Calculated properties

With B2GP-PLYP-D3(BJ)//ωB97X-D3(BJ), we obtain for the gas-phase dissociative ionization e⁻ + SiCl3(hmds) → SiCl2(hmds) + Cl⁺ + 2 e⁻ (hmds: bis(trimethylsilyl)amido) (remark: not checked against measurements) a thermodynamic threshold (T = 0 K) of 17.49 eV.
Calculations on the gas-phase dissociative ionization e⁻ + BMe2(NEt2) → BMe(NEt2) + CH3⁺ + 2 e⁻ with CCSD(T)//ωB97X-D3(BJ) (remark: not checked against measurements) yield a thermodynamic threshold (T = 0 K) of 14.16 eV.
Calculations on the gas-phase dissociative ionization e⁻ + Te(OH)(OtBu) → Te(OtBu)⁺ + OH + 2 e⁻ with ωB97M-V//ωB97X-D3(BJ) (remark: not checked against measurements) yield a thermodynamic threshold (T = 0 K) of 10.79 eV.
Calculations on the gas-phase dissociative electron attachment e⁻ + Rh(iPr-amd)(C2H4) → Rh(C2H4)⁻ + iPr-amd (iPr-amd: N,N'-diisopropylacetamidinato) with ωB97M-V//ωB97X-D3(BJ) (remark: not checked against measurements; spin-contaminated) yield a thermodynamic threshold (T = 0 K) of 2.84 eV.
Calculations on the gas-phase dissociative electron attachment e⁻ + CoCp(py) → Co(py)⁻ + Cp (py: pyridine) with ωB97M-V//ωB97X-D3(BJ) (remark: not checked against measurements; the double hybrid and the other functionals disagree; a ground state's spin is unsure; spin-contaminated) yield a thermodynamic threshold (T = 0 K) of 2.93 eV.
Calculations on the gas-phase dissociative ionization e⁻ + BMe2(SiMe3) → BMe2⁺ + SiMe3 + 2 e⁻ with CCSD(T)//ωB97X-D3(BJ) (remark: not checked against measurements) yield a thermodynamic threshold (T = 0 K) of 9.73 eV.
With r2SCAN-D4//ωB97X-D3(BJ), we obtain for electron-impact dissociative ionization of gaseous InCl2(hfac) to neutral InCl2 and a rearranged hfac⁺ cation, with 2 electrons leaving (hfac: hexafluoroacetylacetonato) (remark: not checked against measurements) a thermodynamic threshold (T = 0 K) of 13.75 eV.
With PBE0-D3(BJ)//ωB97X-D3(BJ), we obtain for the gas-phase dissociative electron attachment e⁻ + AlCl2(iPr-amd) → AlCl(iPr-amd)⁻ + Cl (iPr-amd: N,N'-diisopropylacetamidinato) (remark: not checked against measurements) a thermodynamic threshold (T = 0 K) of 4.45 eV.
With PBE0-D3(BJ)//ωB97X-D3(BJ), we obtain for the gas-phase dissociative ionization e⁻ + BMe2(NC4H8) → BMe(NC4H8)⁺ + CH3 + 2 e⁻ (ligand: pyrrolidino) (remark: not checked against measurements) a thermodynamic threshold (T = 0 K) of 9.82 eV.
Calculations on the gas-phase ion-pair formation e⁻ + LaCl2(OEt) → LaCl(OEt)⁺ + Cl⁻ + e⁻ with r2SCAN-D4//ωB97X-D3(BJ) (remark: not checked against measurements) yield a thermodynamic threshold (T = 0 K) of 6.94 eV.
With PBE0-D3(BJ)//ωB97X-D3(BJ), we obtain for the YCl(NiPr2) + Cl⁻ channel of DEA to gaseous YCl2(NiPr2) (remark: not checked against measurements) a thermodynamic threshold (T = 0 K) of 1.88 eV.
Calculations on the gas-phase ion-pair formation e⁻ + Zr(NMe2)3(OSiH3) → Zr(NMe2)2(OSiH3)⁺ + NMe2⁻ + e⁻ with PBE0-D3(BJ)//ωB97X-D3(BJ) (remark: not checked against measurements) yield a thermodynamic threshold (T = 0 K) of 8.82 eV.
With r2SCAN-D4//ωB97X-D3(BJ), we obtain for the gas-phase dissociative electron attachment e⁻ + BMe2(CH2Ph) → BMe2 + CH2Ph⁻ (remark: not checked against measurements) a thermodynamic threshold (T = 0 K) of 2.73 eV.
Calculations on the gas-phase dissociative ionization e⁻ + As(NEtMe)2(OH) → As(NEtMe)2 + OH⁺ + 2 e⁻ with r2SCAN-D4//ωB97X-D3(BJ) (remark: not checked against measurements) yield a thermodynamic threshold (T = 0 K) of 16.51 eV.
With ωB97M-V//ωB97X-D3(BJ), we obtain for the gas-phase dissociative ionization e⁻ + WO2(NMe2) → WO2 + NMe2⁺ (rearranged) + 2 e⁻ (remark: not checked against measurements; spin-contaminated) a thermodynamic threshold (T = 0 K) of 10.06 eV.
Calculations on the gas-phase dissociative ionization e⁻ + LaCl2(NEt2) → LaCl(NEt2) + Cl⁺ + 2 e⁻ with r2SCAN-D4//ωB97X-D3(BJ) (remark: not checked against measurements) yield a thermodynamic threshold (T = 0 K) of 18.31 eV.